Simulation summary

compound  symmetry  functional  formation energy from the elements [eV per atom]
monoclinic YHTeSe  Pm  r2SCAN+D3(BJ)  -1.15
CsZnAs  P-6m2  LDA  -0.46
tetragonal Zr2TiAu  P4/mmm  r2SCAN  -0.31
ZnTaNO2  I4/mcm  MACE-MPA-0+D3(BJ) (machine-learned potential)  -1.50